We ran DFT-r2SCAN on MnNiCo6B4 (Amm2) and found that its E_f is -0.2 eV per atom.
We ran DFT (LDA) on Ba4Br2GeTe (P2/m, monoclinic) (remark: doubtful: it includes the strain energy of another functional's geometry) and found that its E_f is -1.6 eV per atom.
We ran AM05 on Br6CsLiTe (P312, trigonal) and found that its E_f is -1.0 eV per atom.
When Sr3FeSn2O9 (P-3m1) is calculated with r²SCAN+rVV10 (remark: doubtful: it includes the strain energy of another functional's geometry), the E_f is -2.4 eV per atom.
When AgAuMgY (F-43m, cubic) is calculated with DFT-HSE06 (remark: doubtful: it includes the strain energy of another functional's geometry), the E_f is -0.6 eV per atom.
We ran PET-MAD-S 1.6 (machine-learned potential) on Ge3Ru8SnTi4 (Pm-3m, cubic) and found that its E_f is -0.7 eV per atom.
We ran DFT-PBEsol on BaBiLaMgO5 (Imm2, orthorhombic) and found that its E_f is -2.5 eV per atom.
When CuTe2Ti6 (P-62m, hexagonal) is calculated with DFT-HSE06 (remark: doubtful: it includes the strain energy of another functional's geometry), the E_f is -0.4 eV per atom.